Calculated properties

Calculations on AlCl3 adsorbed on bare anatase TiO2(001) (coverage 0.78 per nm², intact) with ωB97M-V//r²SCAN+rVV10 (remark: not checked against measurements; partly dissociated, with a bond stretched by over 18%; the real surface's reconstruction is left out; a bond of the surface opens) yield a binding energy relative to ½ Al₂Cl₆ (negative = more stable than ½ Al₂Cl₆) of -3.75 eV. With transition-state theory on rev-vdW-DF2//r²SCAN+rVV10 (no better than guessing on published processes), we obtain for the initial uptake of MoCl5 after the inhibitor 3-hexyne (100 Pa; a layer with a one-molecule gap in each cell wherever it stays) on bare W(110) vs. amorphous Si₃N₄, NH₂ and NH densities 4.3 and 4.3 nm⁻² (precursor at 10 Pa) (remark: this method missed its lab check on sticking probabilities; first steps on ideal surfaces, not a film's selectivity; one patch of a glass that a learned potential made; the limits are for a further step that takes 1 s or no time; the slab has a lower form; this approach missed its lab check on selectivity; uptake on Si3N4 may be too high; uptake on W(110) may be too high) a log10 uptake-rate ratio, W(110) over Si₃N₄, at 550 °C (lower bound) of 0.4 and an upper limit of the log10 uptake-rate ratio W(110)/Si₃N₄ at 550 °C of 1.4. Calculations on the reaction Sc(N(CH3)2)3* + H* → Sc(N(CH3)2)2* + HN(CH3)2* on Al/Sc-terminated Al3Sc(111) with rev-vdW-DF2 (remark: this method missed its lab check; the saddle is only one stage's, and another may be higher; DFT didn't follow the whole path) yield an Ea relative to separately adsorbed reactants of 1.01 eV. Calculations on a C atom (in C6H18HfN3; bonded to 3 H and N; one of 6 alike) of the adsorbed product of the step Hf(NMe2)4 → Hf(NMe2)3* + NMe2* on clean Ge(100)-p(2×2) with buckled dimers (coverage 0.78 per nm²) with r²SCAN+rVV10 (remark: the product may have lower forms) yield a shortest C-H bond distance of 1.09 angstrom, a length of the longest carbon–hydrogen bond of 1.11 angstrom, a bond distance R(C–N) of 1.45 angstrom and a vertical position with respect to the top non-H surface atom prior to adsorption of 1.6 angstrom. With LDA, we obtain for ZrO₂ in the polar orthorhombic Pca2_1 structure with Ca replacing 3.12% of the cations and O vacancies on 1.56% (compensating) and 3.12% (uncompensated) of the O sites (stress-free, one quasi-random Zr31CaO61 cell) (remark: not checked against measurements) a mean static dielectric constant at fixed strain of 26.1, an ε∞ (mean) of 5.97, an εaa(0) at fixed strain, a being the long axis of 21.5, a static dielectric constant along b at fixed strain of 26.4 and a static dielectric constant along the polar c axis at fixed strain of 30.3. Calculations on the reaction AlCl3I* → AlCl2I* + Cl* on Al-terminated Al3Ta(110) with r²SCAN+rVV10//rev-vdW-DF2 (remark: the same calculation in rev-vdW-DF2 missed its lab check) yield an Ea from the adsorbed reactant of 0.78 eV. Calculations on the etch step (*N)SiF3 + H2O(g) → *NH + SiF3(OH)(g) (H2O breaking the last Si-N back bond; once the site has reacted with 2 HF; the site also has a dative bond to *NH2) on Si₃N₄ (amorphous, surface NH₂: 4.3 nm⁻², surface NH: 4.3 nm⁻²) (at the Si that starts bonded to F at 1.61, F at 1.61, F at 1.63, N at 1.73 and N at 2.15 Å, whose 1.73 Å bond breaks, 1.16 nm² cell) with HSE06-D3(BJ)//r²SCAN+rVV10 (remark: r2SCAN+rVV10 missed its lab check on barriers; its edge-sharing tetrahedra may be unusually reactive; one patch of a glass that a learned potential made; one site of one small amorphous model; the surface is metastable, as it has a lower form) yield an Ea (from the adsorbed state) of 1.24 eV, a saddle-point energy relative to the separated-reactant asymptote of 0.83 eV and a reverse barrier height measured from the adsorbed product state of 1.56 eV. With PBEsol, we obtain for RuAl (CsCl prototype), Σ5 (310)[001] symmetric tilt GB, Ru on Al site (one antisite atom per 0.84 nm²) (remark: not checked against measurements) a Rice-Wang change in reversible work of separation per antisite atom (negative if embrittling), antisite atom at its energetically preferred site on either cleaved surface of 0.75 eV. With PBEsol on HSE06 geometries, we obtain for interstitial silicon in quartz (silicon dioxide) (space group P3₂21) (charge +1, spin 1/2, about C1 symmetry, nucleus: O with 2 Si at 1.61 to 1.63 Å, part of the defect, 5.36 Å from the atom with the most spin) (remark: the state is in doubt) a ¹⁷O isotropic hyperfine coupling constant of -0.16 MHz, an A_dip(¹⁷O) (A∥ = A_iso + 2A_dip) of -0.14 MHz, an eQV_zz/h at the ¹⁷O nucleus of -4.51 MHz and a N↑ − N↓ in the atom's Voronoi cell of 0.001 electrons. Calculations on Ru(EtCp)2 adsorbed on Ru(0001) precovered with 7.5 NH per nm² (1.59 nm² cell) with rev-vdW-DF2 (remark: this method missed its lab check on clean surfaces; it binds differently on the clean surface) yield a change in adsorbate binding energy from the clean surface (positive = weakened, negative = strengthened) of 0.37 eV. Calculations on a single Mo adatom on Cu(111) with 0.25 ML Pd substituted into the top layer with transition-state theory on r²SCAN+rVV10 (remark: not checked against measurements; the added element's arrangement is assumed; only a scale, as the barrier is under 3 kT) yield a jump rate per path along the easiest diffusion direction at 250 °C of 7.1e+10 s⁻¹ and a jump rate per path along the easiest diffusion direction at 400 °C of 1.3e+11 s⁻¹. Calculations on the reaction HfCl4 → HfCl3* + Cl* at a full inhibitor layer of benzenethiol (bound by PhSH + OH* → C6H5S* + H2O; 4.2 per nm²), less one molecule per cell, on amorphous HfO₂ with 6.7 OH/nm² (1.19 nm² cell, gas at 10 Pa) with transition-state theory on r²SCAN+rVV10 (remark: not checked against measurements; one patch of a glass that a learned potential made; the product can fall back, so it assumes a further step that takes 1 s; the top may be a constrained point on the way into the layer; with estimated vibrations) yield a log10 of the site-normalised net rate (s⁻¹) at 150 °C, parallel reactions not considered of -8.4, a log10 of the site-normalised net rate (s⁻¹) at 250 °C, parallel reactions not considered of -9.0 and a log10 of the site-normalised net rate (s⁻¹) at 350 °C, parallel reactions not considered of -9.7. Calculations on selenium replacing carbon in 4H-carborundum (4H polytype, hexagonal (h) C site, neutral, 1e20 defects/cm³, averaged over directions) with PBEsol (partly with r²SCAN force constants) + T-matrix and Boltzmann transport (remark: the same calculation in r2SCAN missed its lab check; from a small supercell, whose images affect the defect strongly) yield a drop in κ_lat at T = 300 K of 64 % and a Δ(1/κ) at 300 K of 4.1 m K/kW. With r2SCAN, we obtain for an O atom (bonded to 2 Ga and 1 Zn; 3.46 Å from the defect) at interstitial H (charge +1; as a hydroxyl; nearest metals Zn at 2.4 Å, Ga at 2.6 Å, Ga at 2.6 Å, In at 3.1 Å and Zn at 3.2 Å) in amorphous InGaZnO4 of low density (5.53 g/cm³) (remark: such values missed their lab check; a learned potential made the glass) a C_Q (e²qQ/h) of ¹⁷O of -5.24 MHz and an asymmetry parameter η of the electric field gradient tensor of 0.46. Calculations on the reaction NH₃* + F* → NH₂* + HF* on the Ir(211) surface with rev-vdW-DF2 yield a N–H distance in the transition state, breaking bond of 1.84 angstrom, a length of the forming H-F bond in the transition state of 0.98 angstrom, an absolute value of the transition-state imaginary frequency, frozen slab of 224 1/cm, a Q_ads^TS (Bader, net) of -0.32 e and a ZPVE correction to the forward barrier height of -0.10 eV. Calculations on the dissociation of adsorbed CH₃CH₂C into adsorbed CH₃CHC and H on Pt(111) with harmonic transition-state theory on RPBE//rev-vdW-DF2 yield a log₁₀ of the forward rate constant kf (s⁻¹) at 200 °C of 1.2, a log₁₀ of the forward rate constant kf (s⁻¹) at 300 °C of 3.3, a log₁₀ of the forward rate constant kf (s⁻¹) at 400 °C of 4.7 and a log10(k_rev/s⁻¹) at 300 °C, per site at unit coverages of 6.3. With scalar-relativistic PBE0, we obtain for the rubidium–tellurium neutral-atom pair in isolation (lowest electronic state found, relative to the separate atoms) (remark: not checked against measurements) an interatomic potential at 0.3 Å of 11235.4 eV, an interatomic potential at 0.35 Å of 7698.6 eV, an interatomic potential at 0.4 Å of 5332.3 eV, an interatomic potential at 0.45 Å of 3784.4 eV, an interatomic potential at 0.5 Å of 2781.1 eV and an interatomic potential at 0.6 Å of 1614.7 eV. With r2SCAN, we obtain for an O atom (bonded to 2 Ga and 1 Zn; to 1 Ga and 3 Zn without the defect; 1.91 Å from the defect) at an O vacancy holding two H (charge +2; as one H on metal and a hydroxyl; the missing O was bonded to 2 Ga and 1 Zn; nearest metals Ga at 1.4 Å, Zn at 1.9 Å, Ga at 2.3 Å, Zn at 3.6 Å and Zn at 3.6 Å) in amorphous Ga-Zn-O with Ga:Zn = 1:5 (remark: not checked against measurements; a learned potential made the glass; includes a lasting rearrangement of the glass; without the cell's charged background, about 0.2 eV higher per unit of positive charge; with the core hole its sign may differ) an initial-state O 1s core-level shift (CLS) from the mean O binding energy in the defect-free film of 0.13 eV and a change in the atom's initial-state O 1s binding energy on introducing the defect of -0.11 eV. Calculations on the gas-phase dissociative ionization e⁻ + tBuCl → tBu + Cl⁺ + 2 e⁻ (parent molecule: tert-butyl chloride) with CCSD(T)//ωB97X-D3(BJ) yield a thermochemical threshold at 0 K of 16.51 eV. Calculations on iron replacing indium in bixbyite indium sesquioxide (space group Ia3̄) (charge +1, spin 2, on the In site with 6 O at a mean 2.19 Å, about C2 symmetry) with DD-PBE0 on HSE06 geometries yield a total spin-up minus spin-down population of the Fe atoms of 3.73 electrons, a total spin-up minus spin-down population of the In atoms of 0.04 electrons and a total spin-up minus spin-down population of the O atoms of 0.23 electrons. Calculations on the oxygen–cadmium neutral-atom pair in isolation (lowest electronic state found, spin-unrestricted) with scalar-relativistic Hartree-Fock (remark: unlike r2SCAN's) yield a N↑ − N↓ at 1.8 Å separation of 2. Calculations on an In atom (neighbours O at 2.11, 2.14, 2.25, 2.34, 2.38 and 2.41 Å; nearest metal Ga at 3.17 Å; 5.49 Å from the defect) at an O vacancy (charge +1; the missing O was bonded to 3 In and 1 Zn; nearest metals In at 2.2 Å, In at 2.2 Å, Zn at 2.7 Å, In at 2.8 Å and Zn at 3.7 Å) in amorphous In-Ga-Zn-O (In:Ga:Zn = 10:1:1) with LAK on r²SCAN geometries (remark: not checked against measurements; a learned potential made the glass; the isotropic part lacks core polarization; this form is never the stable one in HSE06) yield an isotropic hyperfine constant A_iso of ¹¹⁵In of 61.7 MHz, a smallest-magnitude principal value of the ¹¹⁵In hyperfine tensor of 61.0 MHz, a ¹¹⁵In HFCC (intermediate-magnitude principal component) of 61.2 MHz and a principal value of A(¹¹⁵In) with the largest magnitude of 62.9 MHz. With RPBE on rescaled rev-vdW-DF2 geometries, we obtain for P in place of one Si atom 3.2 Å below the Si-terminated Mo3Si(110) surface (remark: the same calculation in rev-vdW-DF2 missed its lab check on pure metals) a substitution energy E_sub with PH₃ gas minus 3/2 H₂ as the P reservoir and solid Si as the Si reservoir of 0.74 eV. With r²SCAN+rVV10, we obtain for wurtzite Al₀.₆₇Sc₀.₃₃N carrying Mg on the cation sublattice at 8.33% site occupancy and O on the anion sublattice at 8.33% site occupancy (stress-free, one quasi-random Al28Sc16Mg4N44O4 cell) a calculated density of 3.359 g/cm³, an effective polar-mode frequency perpendicular to the c-axis of 603 1/cm and an effective polar phonon frequency along the c axis of 444 1/cm. Calculations on gaseous RuI (name: ruthenium monoiodide) with binary-encounter-Bethe (BEB) theory on Hartree-Fock orbitals with an ωB97M-V threshold (remark: not checked against measurements; Hartree-Fock's electronic state may differ from DFT's) yield a maximum total electron ionization cross section σ_max of 11.7 Å² and an electron energy at the ionization cross section maximum of 55 eV. Calculations on a Zr atom (bonded to 7 O at 1.97 to 2.54 Å; 2.2 Å from the defect's centre; 1.3 Å into the orthorhombic Hf0.5Zr0.5O2 from the interface) at an O vacancy (charge +2; 0.4 Å into the orthorhombic Hf0.5Zr0.5O2 from the interface) in a stack of amorphous SiO₂ with an orthorhombic Hf₀.₅Zr₀.₅O₂(100) overlayer with HSE06 (remark: one small model of the interface; the alloy is an ordered stand-in; atoms move off their sites) yield a Zr IAO charge (ground state) of 1.60 e. With rev-vdW-DF2//r²SCAN+rVV10, we obtain for the reaction O-H* + SiH(NMe2)3 → O-SiH(NMe2)2* + HNMe2 (first ligand exchange) on OH/H-terminated Si(100)-(2×1) (one of each per dimer, all OH on the same side of the dimer row) (1.18 nm² cell) (remark: r2SCAN+rVV10 missed its lab check on barriers) an activation energy Ea measured from the adsorbed state of 0.32 eV, a saddle-point energy relative to the reactant asymptote of -0.47 eV, an Ea,rev (from adsorbed products) of 1.10 eV and an overall activation energy (maximum energy increase from any state to any later state, including desorption) of 0.42 eV. Calculations on HF* dissociation to F* and H* on the Al/Co-terminated CoAl(110) surface with RPBE//rev-vdW-DF2 yield an Ea from the adsorbed reactant of 0.32 eV and a transition-state energy relative to the gas-phase reactant of 0.22 eV. With r²SCAN ΔSCF on r²SCAN+rVV10 geometries, we obtain for a Si atom (bonded to N and 3 C) of intact adsorbed SiMe3(NMe2) on bare α-Al2O3(0001) (coverage 0.73 per nm²) (remark: not checked against measurements) a Si 2p3/2 binding energy shift with respect to Si bound to one N and 3 C in gaseous (dimethylamino)trimethylsilane of 0.35 eV, an initial-state part of the Si 2p3/2 shift (relative to Si bonded to N and 3 C in gaseous SiMe3(NMe2)) of 1.14 eV and a final-state (screening) part of the Si 2p3/2 shift (relative to Si bonded to N and 3 C in gaseous SiMe3(NMe2)) of -0.79 eV. With DD-r²SCAN, we obtain for tungsten in an interstitial position in GaN (gallium(III) nitride) (in its lowest form at each charge) (remark: not checked against measurements) a relaxation volume (charge state +3, electron reservoir at the VBM) of 20.7 Å³, a relaxation volume for q = +3, EF at the CBM of 38.8 Å³, a formation energy shift per percent of tensile biaxial (001) strain, q = +3, at EF = EV of -515 meV/%, a lowest slope of formation energy vs. tensile strain among defect orientations, uniaxial stress along [100], charge +3, Fermi level at the valence band maximum of -190 meV/% and a max. dE_f/dε over orientations (uniaxial stress ∥ [100], tensile ε > 0, q = +3, EF = E_VBM) of -165 meV/%. With r2SCAN, we obtain for the Σ59 (7-13)[11-2] symmetric tilt grain boundary in diamond-cubic C a site-to-nucleus distance of the largest interstitial site of 1.90 angstrom. With rev-vdW-DF2 on r²SCAN+rVV10 geometries, we obtain for the reaction Si-F + HBr → Si-Br + HF of one molecule with one Si-F bond in FSG (SiOF) with 7 at.% F (modeled as Si₃₆F₈O₆₈) (at one 1.58 Å bond picked for a low transition state, with the attacked Si bonded to 1 F and 3 O, and the leaving F to 1 Si) (remark: barely checked against measurements; the glass is a bond-switching model; probably about 0.2 eV too low, to judge by coupled cluster on molecules) an energy of the transition state with respect to the separated reactants (free molecule and glass) of 1.30 eV and an ETS − E(lowest state of the molecule beside the bond) of 1.71 eV.